Simulation summary

## Zn4SO3 (space group No. 215)
LDA results
remark: doubtful: it includes the strain energy of another functional's geometry
mixing energy relative to ZnO and ZnS in the F-43m structure: 80.12 meV per atom

## Zn2SO (space group P-4m2)
BLYP results
mixing energy relative to ZnO and ZnS in the F-43m structure: 117.1 meV per atom
Voigt-Reuss-Hill Poisson ratio ν_VRH: 0.330
longitudinal wave speed c_L in a polycrystal: 5.346 km/s
shear sound speed (polycrystalline): 2.691 km/s
elastic Debye temperature θ_D: 351.1 K